First-principles data

At the DFT (r2SCAN) level, As4Ni2Sr3Zn2 (P-3m1, #164) shows a shear modulus of 38.5 GPa, a Young's modulus of 97.3 GPa, a Poisson ratio of 0.26, a density of 5.60 g/cm³, a hydrostatic bulk modulus of 67.7 GPa and a universal anisotropy index of 0.20. At the DFT (r2SCAN) level, Y2PtAuGa4 (Amm2) shows a permittivity at 633 nm (ε1) of 1.7 and a permittivity at 633 nm (ε2) of 24. According to DFT (r2SCAN), Hf3Pt12Zn (P4/mmm) has a nearest neighbours (Hf–Pt) of 2.77 Å, a nearest neighbours (Pt–Pt) of 2.77 Å and a nearest neighbours (Pt–Zn) of 2.77 Å. According to DFT (r2SCAN), AuRh2Ta2 (P4/mbm, #127) has a formation energy of -0.36 eV/atom. According to r²SCAN+U shifted to the HSE06 gap, α-PbO2-type manganese(II) fluoride has an onset of direct absorption at 1 per μm of 5.65 eV, a calculated onset above band gap of 0.79 eV, an onset of direct absorption at 10 per μm of 6.86 eV, a direct absorption at 589 nm of 0.00 per μm and an efficiency of an ideal solar cell 0.5 μm thick by direct absorption of 0.0 %. At the r²SCAN+rVV10 level, 4Hc-tantalum diselenide shows a formation energy of -0.94 eV/atom. According to DFT (r2SCAN), NiPtRhZr (Pmmm, #47) (remark: metallic, and in good metals electrons carry most of the heat) has a bulk over shear modulus of 2.01, a longitudinal sound speed of 5.37 km/s, a transverse sound speed of 2.94 km/s, a mean sound speed of 3.27 km/s, a Debye temperature of 397 K and a minimum lattice thermal conductivity of 1.0 W/(m K). According to r²SCAN+rVV10, Ba4GeAs4 (P42/nmc) has an electron density of states mass of 0.95 m_e, an effective density of conduction states at 300 K of 2.3e+19 per cm³, a distance to the next conduction band of 0.32 eV, a hole mass of 0.87 m_e, a hole density of states mass of 1.5 m_e and an effective density of valence states at 300 K of 4.7e+19 per cm³.